{"formula": "lone Cu ad-atom on Ru(0001)", "xc": "r2SCAN+rVV10", "remark": "the program warned about an electronic state", "energy in the hcp hollow less that in the fcc hollow [eV]": -0.047}